{"compound": "(V_O + F) near the interface of amorphous SiO2 with overlying monoclinic HfO2(001)", "system": "m-HfO2 side of interface 1, defect-interface separation 2.5 Å", "method": "HSE", "remark": "one site in one model; not checked against measurements", "binding energy (positive if bound) relative to interstitial F 3.4 Å into the monoclinic HfO2 (Fermi level at the VBM of monoclinic HfO2) [eV]": 3.68, "binding energy (positive if bound) relative to interstitial F 3.4 Å into the monoclinic HfO2 (Fermi level at mid-gap of monoclinic HfO2) [eV]": 3.68, "binding energy (positive if bound) relative to interstitial F 3.4 Å into the monoclinic HfO2 (Fermi level at the CBM of monoclinic HfO2) [eV]": -1.41}